First-principles data

formula & symmetry & case & experiment & functional & remark & heat of formation [eV atom⁻¹] \\
\hline
zirconium germanate (ZrGeO₄) & No. 115 & - & - & LAK & doubtful: it includes the strain energy of another functional's geometry & -2.57 \\
ZrN & P63/mmc & - & ZrN (Fm-3m): formation enthalpy -365.5 kJ/mol, or -1.894 eV/atom (298 K) & PBE & doubtful: it includes the strain energy of another functional's geometry & -1.43 \\
RbCd3CoF9 & Cc & - & - & PBE+U & - & -2.44 \\
WReS₂Se₂ & No. 187 & - & - & PBE & doubtful: it includes the strain energy of another functional's geometry & -0.40 \\
CrTiCN & No. 160 & - & - & revPBE & not the ground state; doubtful: it includes the strain energy of another functional's geometry & -0.63 \\
IrAl3 & Pm-3m & - & - & PBE & - & -0.45 \\
TiMoN₂ & No. 164 & - & - & PET-OMAD-S (machine-learned potential) & - & -1.16 \\
HfZr₃O₈ & No. 47 & - & - & PBE & doubtful: it includes the strain energy of another functional's geometry & -3.41 \\
W3NbSi8 & C2/m & - & - & PBE & - & -0.33 \\
Ca₃AsPO₈ & No. 160 & - & - & PBE & doubtful: it includes the strain energy of another functional's geometry & -2.46 \\
MgLi5P & P4/mmm & - & - & PBEsol & - & -0.30 \\
Zn₅SSe₃Te & No. 44 & - & - & PET-OMat-S (machine-learned potential) & - & -0.66 \\
Ti3InN4 & Pm-3m & - & - & SevenNet-l3i5 (machine-learned potential) & - & -1.02 \\
ScInO₃ & No. 155 & ordered R32 structure with 12% unlike-atom pairs & - & MACE-MPA-0 (machine-learned potential) & - & -2.68 \\
Na₃Ag₂Cl₅ & No. 12 & - & - & PBE & - & -1.28 \\
La₂FeO₄ & No. 69 & - & - & PBEsol & not the ground state & -2.72 \\
ZrTi₃Si₃Ge & No. 6 & - & - & PBEsol & - & -0.83 \\
PbSnS2 & P4mm & - & - & LDA & doubtful: it includes the strain energy of another functional's geometry & -0.43 \\
SnGeSi₂P₄ & No. 82 & - & - & PET-OMat-S (machine-learned potential) & - & 0.07 \\
Mg₂MoN₂Br & No. 187 & - & - & LDA & - & -0.69 \\
Au2ClBr & Amm2 & - & - & r²SCAN & doubtful: it includes the strain energy of another functional's geometry & 0.01 \\
AlGa₃As₂Sb₂ & No. 1 & ordered P1 structure with 42% unlike-atom pairs & - & r²SCAN & doubtful: it includes the strain energy of another functional's geometry & -0.33 \\
CoNiGeSi & No. 99 & - & - & PET-OMat-S (machine-learned potential) & - & -0.28 \\
InGa₄AlAs₆ & No. 156 & - & - & PBEsol & - & -0.28 \\
Co₃Pd & No. 44 & - & - & LDA & doubtful: it includes the strain energy of another functional's geometry & 0.10 \\
Pb₂Hg₂Se₃Te & No. 6 & - & - & MACE-MPA-0 (machine-learned potential) & - & -0.33 \\
SiSn & No. 186 & - & - & PBE & - & 0.16 \\
Pr₃CoGa₈Sn₂ & No. 47 & - & - & PBE & - & -0.47 \\
WNbS₂Se₂ & - & two-dimensional structure & - & PBE & - & -0.82 \\
barium zirconium sulfide (BaZrS₃) & No. 194 & - & - & revPBE & doubtful: it includes the strain energy of another functional's geometry & -1.87 \\
AgSn₄ & No. 187 & - & - & PBEsol & - & 0.01 \\
IrCo₂PdSi₄ & No. 6 & - & - & PBEsol & - & -0.66 \\